DFT results

| Formula | Space group | Theory | Field gradient Vzz (Sr) [×10²¹ V/m²] | Field gradient's asymmetry (Sr) | Quadrupole coupling size (Sr) [MHz] | Highest NQR line (Sr) [MHz] | Field gradient Vzz (Ni) [×10²¹ V/m²] | Field gradient's asymmetry (Ni) |
|---|---|---|---|---|---|---|---|---|
| Sr$_2$NiPd$_2$ intermetallic | Immm | r²SCAN | -5.11 | 0.76 | 37.7 | 5.98 | -1.14 | 0.43 |